DFT results

Calculations on the initial uptake of (2,4-dimethylpentadienyl)(ethylcyclopentadienyl)ruthenium after the inhibitor (dimethylamino)trimethylsilane (100 Pa; a full layer wherever it stays) on clean Ru(0001) vs. methylated amorphous SiO2 as a proxy for SiOCH, with Si-CH3 and OH densities of 2.8 and 1.4 nm⁻² (precursor at 10 Pa) with transition-state theory on r²SCAN+rVV10 (no better than guessing on published processes) (remark: this method missed its lab check on sticking probabilities; first steps on ideal surfaces, not a film's selectivity; one patch of a glass that a learned potential made; the slab may have a lower form; this approach missed its lab check on selectivity; uptake on Ru(0001) may be too high; uptake on SiOCH is rough) yield a log10 of the uptake rate ratio of Ru(0001) to SiOCH at 150 °C of 12.4, a log10 of the uptake rate ratio of Ru(0001) to SiOCH at 250 °C of 9.2 and a log10 of the uptake rate ratio of Ru(0001) to SiOCH at 350 °C of 7.5.